crystal & space group & case & theory & PBE+MBD-FI volume per atom [Å³ per atom] & crystal lattice energy at the PBE+MBD-FI level [kJ/mol] \\
\hline
GeH3Br & Cmc21 & scheme: MBD-FI, parts: molecules & PBE+MBD-FI & 17.55 & 42.5 \\